First-principles data

| Formula | Space group | Case | experiment | Method | Remark | ΔH_f [eV per atom] |
|---|---|---|---|---|---|---|
| rhombohedral SnHgS2 | R3m, no. 160 | 2D slab, thickness 1 layer | - | rev-vdW-DF2 | - | -0.10 |
| orthorhombic Sn4Ge2HfSiO16 | Fmmm, no. 69 | - | - | PBE | - | -1.91 |
| tetragonal BiSbV2O8 | P422, no. 89 | - | - | PBEsol | - | -1.95 |
| L21 MnAu2Al | - | - | - | PBEsol | - | -0.22 |
| Hg2Zn3SeTe4 | Imm2 | - | - | LDA | - | -0.28 |
| monoclinic ZrSiN2O | Cc, no. 9 | - | - | PBE | - | -1.81 |
| Cs2TiBrCl5 | I4mm | - | - | PBE | doubtful: it includes the strain energy of another functional's geometry | -1.80 |
| InGaAlAs3 | Imm2 | - | - | r²SCAN+D3(BJ) | - | -0.45 |
| monoclinic CSi7 | Pm, no. 6 | - | - | PW91 | doubtful: it includes the strain energy of another functional's geometry | 0.15 |
| La2OSe2 | Pnma | - | - | SevenNet-l3i5 (machine-learned potential) | - | -2.58 |
| PdSeS | Pca21 | - | - | rSCAN | doubtful: it includes the strain energy of another functional's geometry | -0.32 |
| monoclinic ordered In0.5Ga0.5Sb | C2, no. 5 | - | - | PET-MAD-S 1.6+D3(BJ) (machine-learned potential) | - | -0.20 |
| monoclinic ZrSnS2Se2 | Pm, no. 6 | - | - | PBE+D3(BJ) | - | -0.92 |
| Sc2AlB5N8 | Cm | - | - | PET-OMat-S (machine-learned potential) | - | -1.00 |
| tetragonal LaIrGe3 | I4mm, no. 107 | - | - | PET-OMAD-S (machine-learned potential) | - | -0.75 |
| monoclinic Sn2PtS4Se2 | C2/m, no. 12 | - | - | optB88-vdW | doubtful: it includes the strain energy of another functional's geometry | -0.43 |
| monoclinic SnGeSb4Te8 | P2/m, no. 10 | 2D slab, thickness 1 layer | - | LDA | doubtful: it includes the strain energy of another functional's geometry | -0.07 |
| Cs2S3 | Cmc21 | - | - | r2SCAN | - | -1.01 |
| tetragonal Sr4Sc2TaNbO12 | I4/mmm, no. 139 | - | - | MACE-MPA-0 (machine-learned potential) | - | -3.24 |
| rhombohedral Ga2AlInO6 | R3, no. 146 | - | - | LAK | doubtful: it includes the strain energy of another functional's geometry | -2.38 |
| orthorhombic SnWO5 | Pmc21, no. 26 | - | - | PBEsol | - | -1.83 |
| B20 nickel monosilicide | - | - | NiSi (Pnma): formation enthalpy = -20.5 kcal/mol (298 K, listed as formation energy) | r2SCAN | doubtful: it includes the strain energy of another functional's geometry | -0.37 |
| orthorhombic RhCo3Ni | Imm2, no. 44 | - | - | MACE-MPA-0 (machine-learned potential) | - | 0.04 |
| orthorhombic SnGeSi4 | Imm2, no. 44 | - | - | PET-MAD-S 1.6 (machine-learned potential) | - | 0.06 |
| tetragonal ordered Cs0.25K0.5Na0.25 | P4/mmm, no. 123 | - | - | PBE+D3(BJ) | - | 0.03 |
| trigonal Ag2Cr3Se4S2Te | P3, no. 143 | - | - | r2SCAN | doubtful: it includes the strain energy of another functional's geometry | -0.32 |
| GeSb2Te4 | R-3m | - | formation enthalpy = -79.14 kJ/mol (layered tetradymite-like, 298 K, silver-saturated, extrapolated from 455-505 K, EMF of galvanic cells) | r2SCAN | - | 0.05 |
| tetragonal Re3Ir | I4/mmm, no. 139 | - | - | PBE | doubtful: it includes the strain energy of another functional's geometry | -0.08 |
| rhombohedral Bi2Te2Se | R-3m, no. 166 | 2D slab, thickness 1 layer | - | rev-vdW-DF2 | doubtful: it includes the strain energy of another functional's geometry | -0.23 |
| SnSiO4 | C2221 | - | - | TPSS | doubtful: it includes the strain energy of another functional's geometry | -2.08 |
| hexagonal Al4As2S3 | P-6m2, no. 187 | - | - | PBE | - | -0.45 |
| HfZr3Au6In6 | I-42m | - | - | PBE | - | -0.33 |